an NMR calculation (GIPAW in r²SCAN-L, calibrated on measured shifts) predicts that MoBaF8 (space group P422) (element: F) has a mean shift of ¹⁹F of 215 ppm.